Al6AsP5 (No. 8), -2% uniaxial strain along [001] by GFN1-xTB (tight binding) -> mean atomic volume 21 Å³/atom
magnesium beryllium telluride MgBe3Te4 (No. 215) by DFT (r2SCAN) -> mean atomic volume 25 Å³/atom
ordered PbNb0.5Ta0.5O3 (No. 123) by MACE-MPA-0 (machine-learned potential) -> mean atomic volume 14 Å³/atom
TiNbRu2Co2 (Imm2), +0.75% biaxial strain in the (010) plane by hybrid DFT (HSE06) -> mean atomic volume 14 Å³/atom